First-principles data

Compound  Symmetry  Case  Theory  Remark  Isotropic ²⁹Si hyperfine coupling a [MHz]  Axial ²⁹Si hyperfine coupling b (A∥ = a + 2b) [MHz]
4H-SiC  P6₃mc  Ti(Si)–Sc(Si) pair, 4H polytype, charge 0, spin 1/2, on the quasi-cubic site of Si and the quasi-cubic site of Si, about C1 symmetry, nucleus: Si with 4 C at 1.87 to 1.88 Å, 1.87 Å from the atom with the most spin  PBEsol on HSE06 geometries  the isotropic part lacks core polarization  15.2  0.62
diamond cubic Si  Fd3̄m  S(Si)–In(Si) pair, charge 0, spin 1/2, about C3v symmetry, nucleus: Si with 4 Si at 2.36 Å, 4.49 Å from the atom with the most spin, mean of 3 alike  r2SCAN on HSE06 geometries  probably depends on the cell's size; the isotropic part lacks core polarization  -7.98  0.06